According to HSE06 on r2SCAN+rVV10 geometries, Hf0.5Zr0.5O2:Gd (Pca2₁, 6.25% cation-site substitution, 1.56% of O sites vacant for charge balance) (Hf15Zr15Gd2O63 SQS supercell, one configuration, matched to the polar phase's (001) plane at 0% biaxial strain, own lowest-energy orientation) (remark: not checked against measurements; 4f levels left out) has a computed E_gap (counting any defect levels) of 4.87 eV. At the transition-state theory on r2SCAN+rVV10 level, the reaction Mo(CO)6 → Mo(CO)5* + CO* at a full inhibitor layer of butylamine (bound by BuNH2 → C4H10N* + ½ H2; 5.9 per nm²) on Mo(110) (clean surface) (1.54 nm² supercell, gas pressure 10 Pa) (remark: not checked against measurements; from a constrained structure, not a true saddle; the final products' energy is unknown; the inhibitors move aside, over an unknown barrier; the top may be a constrained point on the way into the layer; with estimated vibrations) shows a log10 of the site-normalized net reaction rate in s⁻¹ at 150 °C, with competing channels neglected of -34.1, a log10 of the site-normalized net reaction rate in s⁻¹ at 250 °C, with competing channels neglected of -28.2 and a log10 of the site-normalized net reaction rate in s⁻¹ at 350 °C, with competing channels neglected of -24.2. According to PBEsol ΔSCF on r2SCAN+rVV10 geometries, an N atom (bonded to H and 2 C) of intact adsorbed imidazole on hydroxylated monoclinic HfO2(-111), with 2.3 terminal OH and 2.3 bridging OH per nm² (coverage 0.76 per nm²) (remark: its lab check passed, but had no case like this) has a N 1s binding energy (referenced to the vacuum level of the adsorbate-free surface, calibrated to one measured line) of 407.07 eV. According to ωB97M-V//ωB97X-D3(BJ), removal of one neutral fluorine atom from gaseous IrF(CO)2⁻ to leave Ir(CO)2⁻ (remark: not checked against measurements) has a dissociation energy (T = 0 K) of 4.69 eV. According to r2SCAN, nitrogen-doped SiGe (F-43m) with a dopant concentration of 7.3×10²⁰ atoms/cm³ (3.12% of the germanium replaced) (periodically doped ordered alloy, neutral dopants in the 3m-symmetric configuration, cell held at the pristine r2SCAN size and shape, no spin-orbit interaction) (remark: not checked against measurements) has an energy separation of the L valley from the lowest conduction band minimum in the undoped crystal of 0.421 eV. According to r2SCAN, a freestanding [111]-oriented nanowire, 1.19 nm in diameter, of W (space group Im-3m, #229) (19 atoms/cell, 300 K, I ∥ wire axis, site-projected within atomic spheres) has a ballistic conductance fraction at undercoordinated sites of 80.0 %. At the optB88-vdW//rev-vdW-DF2 level, the surface reaction Ta(CH3)3Cl* + Al(CH3)2Cl2* ⟶ Ta(CH3)4Cl* + Al(CH3)Cl2* on the Al-terminated Al3Ta(110) slab (remark: this method puts whole depositions too far uphill) shows a reaction energy relative to isolated adsorbed species, without coadsorbate interactions of 0.52 eV. At the r2SCAN+rVV10//rev-vdW-DF2 level, the reaction CH* → C* + H* on Al/Sc-terminated Al3Sc(111) precovered with 14.6 N per nm² (1.16 nm² cell) (remark: the same calculation in rev-vdW-DF2 missed its lab check on clean surfaces' barriers; the surface itself rearranges; the layer rearranges into a higher form than its reference, and a lower one may exist; the layer rearranges into a lower form than its reference; the layer has a lower arrangement that the search missed; the barrier may be too high, as the path starts above the reactants' lowest state; counts from the reactant's rearranged layer; may include a further rebuilding of the surface) shows a reverse activation barrier from the separately adsorbed products of 2.94 eV.